{"formula": "dried amorphous SiO2, with strained, exposed Si and 1.4 free OH per nm²", "case": "reaction O-H* + AlMe3 → O-AlMe2* + CH4 (first ligand exchange), A = 1.45 nm² per surface cell", "xc": "RPBE//r2SCAN+rVV10", "remark": "not checked against measurements; one patch of a glass that a learned potential made", "adsorption energy of the reactant before it reacts (negative values mean binding) [eV]": -0.01, "reaction energy ΔE, separated reactants → separated products [eV]": -1.35, "reaction energy excluding product desorption (separated reactants to adsorbed products) [eV]": -1.30, "energy required to desorb the gaseous product [eV]": -0.05}